Relaxed structures from a DFT study of the aqueous cleavage of the Si-N bond of SiF3-NHSi(NH2)3 (a cluster model of silicon nitride) by OH⁻; 3 further explicit waters

They can include metastable forms and fragments. Learned potentials proposed many of the starting structures.

The reactants' complex (3 F, 14 H, 4 N, 4 O and 2 Si atoms, charge -1, singlet), relaxed in B3LYP-D4 in a continuum of water:
27
pbc="F F F"
N -0.926 2.034 0.861
Si 0.299 0.892 0.357
N 0.806 0.187 1.844
N 1.783 1.56 -0.286
N -0.372 -0.146 -0.797
Si -0.953 0.005 -2.298
F 0.087 0.443 -3.458
F -2.161 1.056 -2.533
F -1.568 -1.363 -2.893
O -2.105 -1.832 0.618
O 3.513 -0.694 -0.543
O -2.88 0.418 2.165
O 1.275 -2.421 -0.806
H -0.624 2.764 1.508
H -1.465 2.472 0.114
H 1.615 -0.431 1.841
H 0.099 -0.171 2.482
H 2.25 2.261 0.291
H 1.739 1.912 -1.243
H -1.541 -2.463 1.089
H -1.47 -1.259 0.101
H 2.835 -1.399 -0.629
H 2.965 0.129 -0.45
H -2.222 1.034 1.747
H -2.696 -0.434 1.715
H 1.058 -2.921 -0.005
H 0.66 -1.633 -0.789

The products' complex (3 F, 14 H, 4 N, 4 O and 2 Si atoms, charge -1, singlet), relaxed in B3LYP-D4 in a continuum of water:
27
pbc="F F F"
N 1.472 -1.641 -1.201
Si 1.295 -1.306 0.498
N 1.939 0.31 0.632
N 2.073 -2.265 1.691
N -0.375 -1.524 0.79
Si -1.391 2.443 0.457
F -0.769 1.894 1.964
F -2.069 3.044 -0.982
F -1.512 3.954 1.108
O -2.699 1.393 0.594
O -0.221 0.263 -2.485
O -2.762 -0.467 -1.553
O -0.003 2.036 -0.356
H 2.397 -1.491 -1.607
H 1.132 -2.552 -1.512
H 2.234 0.604 1.564
H 2.677 0.559 -0.028
H 3.069 -2.15 1.866
H 1.79 -3.231 1.842
H -0.727 -1.514 1.745
H -0.163 0.994 -1.826
H -2.658 0.845 1.391
H -2.824 0.172 -0.812
H 0.379 -0.429 -2.101
H -1.882 -0.271 -1.951
H -1.066 -1.141 0.148
H 0.665 1.47 0.125

An intermediate (3 F, 14 H, 4 N, 4 O and 2 Si atoms, charge -1, singlet), relaxed in B3LYP-D4 in a continuum of water:
27
pbc="F F F"
N 0.948 0.453 -2.153
Si -0.054 0.296 -0.74
N -1.586 1.06 -1.04
N 0.83 1.123 0.496
N -0.325 -1.352 -0.329
Si -0.659 -2.173 1.151
F -0.511 -3.712 0.395
F -0.867 -0.68 1.991
F -2.208 -2.567 1.566
O 0.541 -2.567 2.267
O 2.693 -0.727 1.645
O -2.97 1.064 1.448
O 1.654 3.182 -2.433
H 1.854 -0.019 -2.123
H 0.503 0.233 -3.045
H -1.555 2.032 -1.355
H -2.234 0.548 -1.641
H 1.234 2.02 0.228
H 0.356 1.221 1.393
H -0.14 -1.988 -1.104
H 0.904 -3.454 2.131
H 2.131 -0.048 1.194
H 2.043 -1.398 1.933
H -2.378 0.429 1.891
H -2.55 1.13 0.551
H 0.95 3.667 -1.978
H 1.396 2.226 -2.339

An intermediate (3 F, 14 H, 4 N, 4 O and 2 Si atoms, charge -1, singlet), relaxed in B3LYP-D4 in a continuum of water:
27
pbc="F F F"
N 1.3 -1.326 0.652
Si 0.874 0.283 1.099
N 2.01 1.288 0.298
N 0.725 0.811 2.714
N -0.786 0.523 0.439
Si -2.286 -0.741 0.838
F -1.33 -1.344 2.031
F -3.54 -1.739 1.34
F -3.15 0.589 1.254
O -0.949 -0.033 -2.399
O 0.782 2.046 -2.309
O 1.15 -1.669 -2.237
O -2.27 -1.324 -0.675
H 0.71 -2.079 1.002
H 2.277 -1.582 0.799
H 2.285 2.171 0.725
H 2.803 0.859 -0.176
H -0.013 0.44 3.309
H 1.564 1.002 3.256
H -0.749 0.573 -0.595
H 0.133 1.293 -2.397
H -1.531 0.123 -3.156
H 1.212 1.877 -1.444
H 0.363 -1.083 -2.422
H 1.245 -1.591 -1.261
H -1.1 1.454 0.732
H -1.73 -0.822 -1.418

An intermediate (3 F, 14 H, 4 N, 4 O and 2 Si atoms, charge -1, singlet), relaxed in B3LYP-D4 in a continuum of water:
27
pbc="F F F"
N -0.661 3.209 0.359
Si -0.274 1.802 -0.517
N 0.144 2.328 -2.085
N -1.522 0.667 -0.183
N 1.174 0.878 0.019
Si 1.654 -0.978 -0.796
F 2.339 -2.332 -1.552
F 1.724 -0.154 -2.219
F 2.997 -0.817 0.142
O 0.318 -1.629 -0.245
O -0.46 -4.02 -1
O 0.091 -1.968 2.351
O -1.533 0.286 2.665
H -1.108 3.16 1.27
H -0.139 4.074 0.239
H -0.45 2.992 -2.575
H 0.602 1.687 -2.729
H -2.465 0.856 -0.518
H -1.25 -0.309 -0.346
H 2.007 1.468 -0.075
H -1.608 0.492 1.701
H -1.379 -4.067 -0.701
H -0.147 -3.101 -0.723
H 0.178 -1.862 1.352
H -0.349 -2.822 2.478
H -0.982 -0.53 2.667
H 1.098 0.688 1.023
